First-principles data

r2SCAN on HSE06 geometries gives a Li substitutional on Al paired with a Be substitutional on Al (Li_{Al}–Be_{Al}) in wurtzite aluminum nitride (charge -1, spin 1, about C1 symmetry, nucleus: N with 3 Al at 1.89 to 1.90 Å and 1 Li at 2.30 Å, 3.44 Å from the atom with the most spin) a ¹⁴N quadrupole coupling constant e²qQ/h of 4.76 MHz and a net spin within the atom's Voronoi cell of 0.659 electrons.
DFT (r2SCAN) gives an O atom (bonded to 3 In and 1 Zn; 3.08 Å from the defect) at an O vacancy with one H 4.0 Å away (charge +1; as H on metal; the missing O was bonded to 1 In and 2 Zn; the metals nearest to the vacant site are Zn at 1.8 Å, In at 2.2 Å, Zn at 2.3 Å, In at 2.8 Å and Ga at 3.1 Å) in a-InGaZnO4 obtained at a quenching rate of 270 K ps⁻¹ (remark: such values missed their lab check; a learned potential made the glass; includes a lasting rearrangement of the glass; the sign means little, as η is near 1) a ¹⁷O quadrupolar coupling constant C_Q of -1.97 MHz and an electric-field-gradient (EFG) asymmetry η of 0.90.
rev-vdW-DF2 gives hexafluorobutadiene adsorbed on W(110), with half a layer of O in threefold hollows (2×1) (coverage 0.88 per nm², intact) (remark: not checked against measurements) an adsorption energy E_ads (negative = exothermic) of -0.53 eV.
DFT (r2SCAN) predicts that an excess Zn atom in non-crystalline Zr2Al2O7 (net charge +2, mean of per-cell minimum-energy sites) (remark: a learned potential made the glass) has a Zn Bader charge of 1.33 e and a total magnetisation of 0.0 μB.
r2SCAN on r2SCAN+rVV10 geometries predicts that a vacancy of O at the head-to-tail 90° domain wall on (011) in polar orthorhombic (Pca21) HfO2 (a twin that exchanges b and c, by the operation (a,c,b), charge 0, defect at (0.25, 0.75, 0.25) of the non-polar parent's cell, O site 3-fold in one domain and 4-fold in the other, one defect per 74 Å² of wall, wall moving with oxygen staying in its cation tetrahedron) (remark: not checked against measurements) has an intrinsic domain-wall motion barrier (no defect) for the same wall area of 0.064 eV.
r2SCAN with HSE06 band edges predicts that an Au substitutional on Y (Au_{Y}) in cubic yttrium oxide (at the 24d position, 6 × O at ⟨d⟩ = 2.28 Å, dopant-favourable limit of the growth conditions (Δμ_Au = 0 eV, Δμ_Y = -8.04 eV, zero = pure element)) (remark: an unsure finite-size correction; not checked against measurements) has a formation energy at the VBM for charge state -4 of 18.18 eV.
DFT (r2SCAN) gives a Ga atom (bonded to 5 O at 1.89 to 2.19 Å) in non-crystalline In-Ga oxide of metal composition In:Ga = 1:1 (quenched structure 8, no defects) (remark: such values missed their lab check; a learned potential made the glass) a ⁷¹Ga quadrupolar coupling constant C_Q of -20.2 MHz and an electric-field-gradient (EFG) asymmetry η of 0.34.
HSE06 on r2SCAN geometries gives an In atom (bonded to 5 O at 2.09 to 2.21 Å) in non-crystalline In-Ga oxide of metal composition In:Ga = 1:2 (quenched structure 5, no defects) (remark: such values missed their lab check, which had only other elements; a learned potential made the glass) an indium-115 quadrupolar coupling C_Q of 354 MHz.
DFT-PBEsol gives the band of the antisymmetric Al-O stretch of O bonded to three Al (one mode per cell) at the reacting site after the step O-SiMe3* + Al2Me6 → O-Al2Me5* + SiMe4 (earlier: SiMe3(NMe2) binds at O-H and loses NMe2 as HNMe2) on hydroxylated α-Al2O3(0001) surface with 15.3 bridging OH groups per nm² (in-plane cell area of 1.4 nm²) (remark: such values missed their lab check in r2SCAN+rVV10; the product may have lower forms) a wave number (harmonic) of 765 1/cm.
HSE06 on r2SCAN geometries gives BP (F-43m) with S on 3.12% of the P sites (1.3×10²¹ cm⁻³) (periodic array of neutral dopants, at the undoped r2SCAN lattice, no spin-orbit coupling) (remark: not checked against measurements) a change in VBM energy due to doping, with the host atom cores as reference of -0.077 eV, an unfolded spectral weight of the valence band maximum of 99 %, a proportion of the VBM wavefunction residing on S of 1.1 %, an EC(doped) − EC(undoped) with the host cores aligned of -0.103 eV, a Bloch spectral weight of the CB edge of 98 % and a S character of the CBM of 3.9 %.
HSE06 on r2SCAN+rVV10 geometries gives Be-doped antipolar orthorhombic Pbca HfO2 with 3.12% Be on the cation sites and 1.56% charge-compensating O vacancies on the O sites (in-plane cell vectors of the polar phase's (111) plane scaled by -2% biaxial strain, own orientation of lowest energy, one special quasi-random Hf31BeO63 cell) (remark: not checked against measurements) a total energy difference with respect to the Pca2_1 ferroelectric film of -16.1 meV per formula unit.
r2SCAN+rVV10 on rescaled r2SCAN geometries predicts that O trapped at a vacancy of N in Ti2AlN [P63/mmc] (O next to 6 Ti) (remark: not checked against measurements) has an interstitial O–vacancy binding energy without zero-point correction (positive = attractive) of 2.51 eV and an O–vacancy binding energy (relative to interstitial O, positive for attraction, with r2SCAN ZPE correction) of 2.51 eV.
PBE0-D3(BJ)/SMD//B3LYP-D4 with no outer waters predicts that the displacement of 2 H2O from [Ga(C5H7O2)(H2O)4]²⁺(aq) by C5H7O2⁻(aq) to form [Ga(C5H7O2)2(H2O)2]⁺(aq) (ligand, in any protonation state: acetylacetonate) (remark: the same calculation in ωB97M-V/SMD missed its lab check; the method's mean absolute error on like measurements is 10.0 log units) has a lg K for complex formation at 25 °C of 20.3.
DFT (r2SCAN) gives an Ir substitutional on Zn (Ir_{Zn}) in wurtzite zinc oxide [P63mc] (most stable geometry for each charge state) (remark: not checked against measurements) a charge-state +2 relaxation volume, Fermi level pinned to the valence band edge of 11.8 Å3, a relaxation volume ΔV_rel of the +2 charge state, Fermi energy at the conduction band edge of 15.1 Å3, a strain derivative of the defect formation energy, dE_f/dε, for biaxial tension in the (001) plane, q = +2, EF at the VBM of -187 meV/%, a strain sensitivity of the defect formation energy under [100] uniaxial tensile stress, signed minimum over orientations (q = +2, Fermi level at VBM) of -70 meV/% and a maximum strain derivative of the defect formation energy over orientations, uniaxial tension along [100], charge state +2, Fermi level at the VBM of -8 meV/%.
transition-state theory on r2SCAN+rVV10 gives the reaction S-S + HCl → S-Cl + H-S of one molecule with one S-S bond in a-GeS2 (typical homopolar bond of 2.06 Å, target S with 1 S and 1 Ge neighbours, departing S with 1 S and 1 Ge neighbours, making 94° with the bond) (remark: not checked against measurements; a learned potential made the glass; no tunnelling or back reaction) a log10 prefactor (s⁻¹, incl. ZPE term, 25 °C) of 11.7, a log10 of the rate constant in s⁻¹ from the pre-reaction complex at 400 °C of -2.9, a log10(r/s⁻¹) for the per-bond rate r at 400 °C and an equilibrium gas pressure of 1 bar of -6.7, a log10 prefactor (s⁻¹, incl. ZPE term, 400 °C) of 11.8, a log10 of the rate constant in s⁻¹ from the pre-reaction complex at 900 °C of 3.4 and a log10(r/s⁻¹) for the per-bond rate r at 900 °C and an equilibrium gas pressure of 1 bar of -1.2.
r2SCAN ΔSCF on r2SCAN+rVV10 geometries predicts that a surface O atom (bonded to H and 2 La, and to Al of the adsorbate; donating an H bond to O; 0.1 Å above the adsorbate-free surface's top heavy atom) beside the adsorbed product of the step O-AlMe2* + H2O → O-AlMe(OH)* + CH4 (earlier: AlMe3 monomer binds at O-H and loses Me as CH4) on hydroxylated hexagonal La2O3(0001), with 10.0 OH per nm² (coverage 0.83 per nm²) (remark: its lab check passed, but had no case like this; one of several forms of this termination; the surface is metastable, as it has a lower form; the product may have lower forms; a little less sure, as it converged slowly) has an O 1s BE (vs. E_vac of the adsorbate-free surface, one-point calibration to experiment) of 535.28 eV.
r2SCAN+rVV10//rev-vdW-DF2 predicts that the surface step AlI3* + CuCl* → AlClI3* + Cu* on the Al/Cu-terminated (001) surface of η2-CuAl, indexed with b < c < a (remark: the same calculation in rev-vdW-DF2 missed its lab check; the barrier may be too low, as DFT didn't follow the whole path; the top lies below the separated reactants or products) has an E_act vs. separately adsorbed reactants of 0.31 eV.
HSE06-D3(BJ) on r2SCAN+rVV10 geometries gives a bilayer of GaSe-type Ga2SSe (S-Ga-Ga-Se from the bottom) on SnS2 in AbC AbbA stacking (sites lettered from the bottom, anions in capitals, strained to a common lattice) (remark: not checked against measurements) an electrostatic potential offset between vacuum plateaus (top minus bottom) of 225.0 mV.
DFT (r2SCAN) gives vacancy-mediated Os diffusion in ruthenium [P63/mmc] (Ru-site substitutional–vacancy pair, vacancy also on the Ru site) (remark: not checked against measurements) a 3D migration barrier of 2.70 eV, a highest saddle-point energy for solute jumps, relative to the most stable solute–vacancy pair of 2.70 eV and a solute–vacancy binding enthalpy at 0 K (positive when the pair is bound) of 0.02 eV.
r2SCAN on r2SCAN+rVV10 geometries gives γ-InSe (R3m) with 6.25 at.% of the Se sublattice occupied by Cl (1.1×10^21 cm^-3) (bulk layered compound, periodically repeated neutral dopant, 3-fold In-coordinated site in the top half of its layer along z, undoped r2SCAN+rVV10 lattice parameters, scalar-relativistic) (remark: the same calculation in HSE06 missed its lab check; the band is ill-defined at some k-points; the sampled k-points may miss some valleys) an electron optical effective mass of 0.425 m₀ and an unscreened plasma frequency of 1.86 eV.
r2SCAN+rVV10 gives the reaction Si-C + H2 → Si-H + H-C of one molecule with one Si-C bond in hydrogenated amorphous silicon carbonitride (SiCN:H) with 21% H (modelled as Si46N32C26H28) (at one 2.09 Å bond picked for a low transition state, with the attacked Si bonded to 2 N and 2 C, and the leaving C to 1 H and 3 Si at angles of 101°, 111° and 129° to the bond, in the product) (remark: the glass is a bond-switching model) an attacked-Si Bader charge of 2.93 e, a Bader charge of the leaving carbon of -1.46 e, a Bader charge of the molecule-derived attacking H of -0.67 e and a transferred-H Bader charge of 0.09 e.
r2SCAN+rVV10 on rescaled PBEsol geometries predicts that the (430) surface of rhodium [Fm-3m] (miscut from (110), without reconstruction) (remark: not checked against measurements; run without spin, though a magnetic state lies lower) has a surface energy γ of 3.11 J m-2.
hybrid DFT (HSE06) predicts that a Ca substitutional on Sn (Ca_{Sn}) in rutile tin dioxide [P42/mnm] (charge 0, spin 1, about C2v symmetry, nucleus: Ca with 6 O at 2.17 to 2.38 Å, part of the defect, 2.38 Å from the atom with the most spin) (remark: the isotropic part lacks core polarization) has a ⁴³Ca Fermi-contact hyperfine constant of 2.35 MHz and an anisotropic ⁴³Ca hyperfine constant b (A∥ = a + 2b) of 0.08 MHz.
hybrid DFT (HSE06) gives a Ru substitutional on Ga (Ru_{Ga}) in ordered Ga0.75Al0.25P [P-43m] (ordered alloy) (remark: a charge may not be stable) a lowest value of q among the stable charge states of -2 e.
r2SCAN+rVV10 gives Mg/W co-doped tetragonal ZrO2 (P42/nmc) with 6.25% Mg and 6.25% W on the cation sites (fully relaxed, single Zr28Mg2W2O64 SQS) (remark: not checked against measurements; the tetragonal cell is distorted, and is tetragonal only on average) a bulk modulus (Voigt–Reuss–Hill average) of 166 GPa and a VRH shear modulus of 45 GPa.
DFT (r2SCAN) predicts that an O atom (bonded to 3 In and 1 Ga; 2.82 Å from the defect) at an O vacancy holding two H (charge +2; as one H on metal and a hydroxyl; the missing O was bonded to 1 In and 2 Ga; nearest metals Ga at 1.8 Å, Ga at 2.0 Å, In at 2.6 Å, In at 3.3 Å and In at 3.3 Å) in amorphous In-Ga oxide (In:Ga = 2:1) (remark: not checked against measurements; a learned potential made the glass; includes a lasting rearrangement of the glass; without the cell's charged background, about 0.2 eV higher per unit of positive charge; with the core hole its sign may differ) has an initial-state O 1s core-level binding energy shift relative to the O average in the defect-free film of 0.05 eV and an initial-state ΔBE(O 1s) vs. the same atom without the defect of 0.03 eV.
DD-r2SCAN gives a substitutional Zn dopant paired with a substitutional In dopant (Zn_{Si}–In_{Si}) in c-silicon (net spin moment: 1 μB for charge 0, 0 μB for charge -1) (remark: depends on the cell's size) a generalized coordinate change ΔQ, charge states 0/-1 of 0.69 amu^½ Å and a largest atom displacement on changing charge state, 0/-1 of 0.04 Å.
DFT (r2SCAN) gives interstitial Zn in GaAl3P4 [P-43m] (an ordered alloy) (remark: the guest may have taken a host atom's site) a QTAIM charge of the Zn atom with the defect in the 0 charge state of 0.60 e.
r2SCAN+rVV10//rev-vdW-DF2 predicts that cyclo[C(CH2CH3)(SiI3)CHCHCHCH] on the Ni/Si-terminated NiSi (010) facet (axis convention b < a < c) (remark: the same calculation in rev-vdW-DF2 missed its lab check) has an E_ads (negative if bound) of -2.53 eV and a formation energy with CH4(g), SiH4(g), HI(g) and H2(g) as reference species of 3.34 eV.
DFT (r2SCAN) predicts that silver [Fm-3m] (under uniaxial tension along [100], all other stress components relaxed) has a length of the most stretched Ag–Ag bond at 0% tensile strain of 2.903 Å, a length of the most stretched Ag–Ag bond at 1% tensile strain of 2.912 Å, a length of the most stretched Ag–Ag bond at 2.5% tensile strain of 2.925 Å, a length of the most stretched Ag–Ag bond at 5% tensile strain of 2.950 Å, a length of the most stretched Ag–Ag bond at 7.5% tensile strain of 2.977 Å and a length of the most stretched Ag–Ag bond at 10% tensile strain of 3.006 Å.
r2SCAN+rVV10//rev-vdW-DF2 gives the Ir(cod)(Cp)* + O* → Ir(cyclo-CH2CH2CHCHCH2CHCHCH)(Cp)* + OH* step on Ir(100) (cod: 1,5-cyclooctadiene) (remark: this method puts whole depositions too far uphill; an adsorbate's ring lies on the surface, and has nearly left its metal) a reaction energy with each species adsorbed separately of -3.83 eV.
hybrid DFT (HSE06) predicts that a Cr substitutional on Zr (Cr_{Zr}) in monoclinic zirconia (charge -1, spin 3/2, about C1 symmetry, nucleus: O with 1 Cr at 2.05 Å and 2 Zr at 2.06 to 2.14 Å, 2.05 Å from the atom with the most spin) has a smallest-magnitude principal value of the ¹⁷O hyperfine tensor of 1.86 MHz, an oxygen-17 hyperfine interaction tensor eigenvalue with the middle absolute value of 2.84 MHz, an oxygen-17 hyperfine interaction tensor eigenvalue farthest from zero of 6.07 MHz and a core-polarisation term of the isotropic ¹⁷O HFCC of -0.32 MHz.